Q: What does HSE06 give for monoclinic lead zirconium oxide (Pb3ZrO8) (P2/c, no. 13)?
A: The theoretical least direct gap is 1.70 eV and the density is 8.79 g/cm³.

Q: What does a fit to the RPA's screening (on r2SCAN's bands) give for NaAcOTe (P4/nmm)?
A: The inverse range of the screening is 1.22 Å⁻¹.

As measured, CrAsO4 (phase not stated) has a formation enthalpy of -1062.1 kJ/mol (298.15 K).
Q: What does r2SCAN give for orthorhombic chromic arsenate (Cmcm, no. 63)?
A: The formation energy is -1.77 eV/atom.

Task: estimate the r2SCAN+U+rVV10 result for monoclinic Cu10Al11SiO23F (Pm, no. 6).
Answer: shear modulus 67 GPa and Young's modulus 173 GPa

Task: estimate the r2SCAN result for a (110)-oriented surface of cubic YScCu2 intermetallic (Fm-3m, no. 225).
Answer: surface energy 1.22 J/m2

Q: What does r2SCAN give for orthorhombic ordered Ta0.5Nb0.5B(001) surface (Amm2, no. 38)?
A: The surface energy is 3.79 J/m2.

Q: What does HSE06 give for monoclinic ordered Sr0.5Ca0.5UO4 (P2/m, no. 10)?
A: The theoretical band gap is 3.61 eV.

Q: What does r2SCAN give for rhombohedral hafnium mercury carbide (Hf3Hg2C2) (R-3m, no. 166)?
A: The bulk modulus is 141 GPa.